[r2SCAN+rVV10] F-terminated amorphous Al2O3 (7.2 F nm⁻²), surface O atom (bonded to Al, and to Ti of the adsorbate; 0.4 Å above the adsorbate-free surface's top heavy atom) beside intact adsorbed TiCl4, 0.90 nm⁻² coverage (remark: one small patch, and a learned potential made the glass; the surface is metastable, as it has a lower form; partly dissociated, with a bond stretched by over 18%; a bond of the surface opens): bond length O-Al = 1.72 Å, bond length O-Ti (to the adsorbate) = 1.73 Å